DFT results

the reaction intermediate of HF attack, with H3O⁺, on the Sc-N bond of the ScN model cluster ScCl2(H2O)-NHSc(OH)2(H2O) in water (3 further explicit waters, etchant at 1 mol/L, its parts already together, a path on which the metal first binds the new group; at this point: with the bond whole and a new group other than water on the metal) was studied in B3LYP-D4/C-PCM, where its Sc–N_LG distance (LG: leaving group) equals 2.194 angstrom, its d(Sc–F) of the new bond equals 1.977 angstrom and its bond angle between the newly attached and departing groups equals 102 degrees.

Within B3LYP-D4/C-PCM, the second transition state in the aqueous cleavage of the Sc-N bond of Sc(OH)F(H2O)-NHSc(OH)2(H2O) (a cluster model of ScN) by HF (3 further explicit waters, etchant at 1 mol/L, a path on which the metal first binds the new group; at this point: Sc-N breaks and H transfer) is found to have a Sc–N_LG distance (LG: leaving group) of 2.836 angstrom and an imag. freq. (abs. value) of 154 cm^-1.

the reactant complex of the gas-phase protolysis Sc(Me-amd)Cp2 + N2H4 → Sc(NH2NH)Cp2 + HMe-amd (singlet; HMe-amd: N,N'-dimethylacetamidine, Me-amd: N,N'-dimethylacetamidinate) was studied in ωB97X-D3(BJ), where its r_Sc–N (bond cleaved in the reaction) equals 2.23 angstrom, its Sc-N Mayer bond order (bond broken by the reaction) equals 1.02, its r_H–N (bond cleaved in the reaction) equals 1.01 angstrom, its H-N Mayer bond order (bond broken by the reaction) equals 0.98, its r(Sc–N) for the bond made in the reaction equals 2.42 angstrom and its Sc–N Mayer BO (bond made in the reaction) equals 0.39.

the second transition state in the aqueous cleavage of the Sc-N bond of Sc(OH)F(H2O)-NHSc(OH)2(H2O) (a cluster model of ScN) by H2O2 (keeping its O-O bond) (3 further explicit waters, etchant at 1 mol/L, a path on which the metal first binds the new group; at this point: Sc-N breaks and H transfer) was studied in B3LYP-D4/C-PCM, where its Sc–N_LG distance (LG: leaving group) equals 2.827 angstrom and its imag. freq. (abs. value) equals 258 cm^-1.